Calculated properties

rVV10 run on PtS2SnTe2 in P3m1, biaxial ε_∥ = +2%, (0001) plane finished: computed band gap = 0.00 eV
revTPSS run on Mo2Ru in I4/mmm, at the lattice parameters of Ta2Ru finished: computed band gap = 0.00 eV
r²SCAN run on BaFe2O6Sr in Fm-3m finished: atomic volume = 11.8 A^3/atom
GFN1-xTB (tight binding) run on B4InN5 in Imm2, at a pressure of 3 GPa (remark: doubtful: it relaxed to a cell whose proportions differ from the given one's by over 8%) finished: computed band gap = 0.00 eV
PBEsol run on BaReF6 in R-3 finished: lowest Γ-point phonon frequency excluding acoustic modes (imaginary reported as negative) = 20.36 cm-1
PBEsol run on AlAu4 in C2/m, at the lattice parameters of Zn4Al finished: mean nearest-neighbor separation = 2.585 Å, mean Au-site bond distance (CN = 12) = 2.759 Å
HSE06 run on Cs2F5OV in I4mm finished: computed minimum vertical band gap = 4.934 eV
HSE06 run on Ag2Sc3 in P-3m1 finished: computed band gap = 0.00 eV
PBEsol run on ZnTlAlSeTe3 in P1 finished: atomic volume = 30.1 A^3/atom
r²SCAN run on O12WY6 in R-3, under uniaxial strain of -2.4% in the [0001] direction finished: lowest Γ-point phonon frequency excluding acoustic modes (imaginary reported as negative) = 112.4 cm-1
PBEsol run on IrMoO6Ru in P3m1 finished: atomic volume = 9.5 A^3/atom
r²SCAN run on NiAs-type ScTe, uniaxial [11-20] strain of +3%, laterally clamped (remark: doubtful) finished: Fermi-surface average of v_F = 2.802 10⁵ m/s